Crystal  Symmetry  Functional  Result
GaGeTe  R-3m  HSE06  calculated min. direct gap 0.91 eV
NiAs-type IrTe  -  r²SCAN+rVV10  spectral width of the hyperbolic region 0.00 eV; metric chroma (C*) 9; CIELAB lightness 82; a* (+ red, − green) -2; b* value 9; lowest plasma energy ħω_p over all polarisations 5.68 eV
AlNb(CN$_2$)$_4$  P2/c  r²SCAN+D4  lowest optical phonon frequency 88 cm⁻¹; maximum zone-center phonon frequency with LO-TO splitting 2303 cm⁻¹; total bandwidth of hyperbolic dispersion 506 cm⁻¹; lowest polar phonon frequency 225 cm⁻¹
BaCrS2  P4/nmm  HSE06  calculated min. direct gap 1.14 eV
Na$_3$VO$_4$  P2$_1$  r²SCAN  net magnetic moment μ 0.0 Bohr magnetons per atom
MgTiTeO6  P312  r²SCAN  net magnetic moment μ 0.0 Bohr magnetons per atom
LuSi  Cmcm  PBEsol  square-wire resistivity ρ (w = 8 nm, T = 300 K) 14.1 μΩ-cm
Y$_2$ON  P$\bar{6}$m2  r²SCAN  ΔH$_f$ -2.4 eV per atom